Simulation summary

| formula | case | functional | remark | log10 of the net rate per site in s⁻¹ at 150 °C, ignoring competing reactions | log10 of the net rate per site in s⁻¹ at 250 °C, ignoring competing reactions | log10 of the net rate per site in s⁻¹ at 350 °C, ignoring competing reactions | log10 of the net rate per site in s⁻¹ at 450 °C, ignoring competing reactions |
|---|---|---|---|---|---|---|---|
| non-crystalline Si3N4 with 4.3 surface NH2 and 4.3 surface NH per square nanometer | reaction C6H5S* + H2O → PhSH + OH* at a full inhibitor layer of benzenethiol (bound by PhSH + NH2* → C6H5S* + NH3; 3.4 per nm²), 1.16 nm² periodic slab, gas held at 10 Pa | transition-state theory on r2SCAN+rVV10 | this method missed its lab check on layers' densities and losses; its edge-sharing tetrahedra may be unusually reactive; one patch of a glass that a learned potential made; the loss may only thin the layer; the slab has a lower form | -9.2 | -7.3 | -6.0 | -5.0 |